CeCu2BiO2Se2 (space group P4mm, no. 99) by PBEsol+U -> near-Fermi-level density of states (DOS, window half-width ≈ 0.2 eV) 1.159 states/eV per atom, spin polarization near EF 93.12 %, largest atomic spin magnetic moment 0.798 μ_B
Te (space group Pm-3m) by DFT (LDA) -> near-Fermi-level density of states (DOS, window half-width ≈ 0.2 eV) 0.565 states/eV per atom, mean Fermi speed 15.65 10⁵ m/s
Cd3In2Al (space group Cmmm), -1.2% biaxial strain in the (001) plane by DFT (PBEsol) -> near-Fermi-level density of states (DOS, window half-width ≈ 0.2 eV) 0.367 states/eV per atom, average in-plane stress (tensile positive) -1.262 GPa
Si5C3 (space group P-4m2, no. 115), pressure: 6 GPa by DFT (r2SCAN) (remark: doubtful) -> near-Fermi-level density of states (DOS, window half-width ≈ 0.2 eV) 0.231 states/eV per atom
In4NPSb2 (space group R3m), +1.5% biaxial strain in the (0001) plane by DFT (PBEsol) -> near-Fermi-level density of states (DOS, window half-width ≈ 0.2 eV) 0.157 states/eV per atom, strain energy per atom 3.001 meV per atom, average in-plane stress (tensile positive) 1.251 GPa
B1 YSe, +0.8% uniaxial strain parallel to [001] by hybrid DFT (HSE06) -> near-Fermi-level density of states (DOS, window half-width ≈ 0.2 eV) 0.451 states/eV per atom, mean Fermi speed 9.297 10⁵ m/s, strain energy per atom 0.850 meV per atom, uniaxial stress σ (positive in tension) 1.480 GPa
GdH3 (space group P63/mmc, no. 194), biaxial ε∥ = -2%, (0001) plane by DFT (r2SCAN) -> near-Fermi-level density of states (DOS, window half-width ≈ 0.2 eV) 0.024 states/eV per atom, spin polarization near EF 78.36 %, largest atomic spin magnetic moment 6.771 μ_B, strain energy per atom 7.079 meV per atom, average in-plane stress (tensile positive) -5.481 GPa
Ti3Ru2Pt (space group P4/mmm, no. 123), keeping the Sc3Ru2Pt lattice by DFT (r2SCAN) -> near-Fermi-level density of states (DOS, window half-width ≈ 0.2 eV) 0.965 states/eV per atom